At the B3LYP-D4/C-PCM with 12 explicit outer waters level, [Zn(CN)(H₂O)₅]⁺ in aqueous solution (octahedral, singlet, ligand bound by 1 C; ligand, in any protonation state: cyanide) shows a mean bond length from Zn to the ligand's C of 2.090 Å, a mean bond length from Zn to water of 2.191 Å, a number of hydrogen bonds donated to the outer waters of 10 and a number of hydrogen bonds accepted from the outer waters of 7.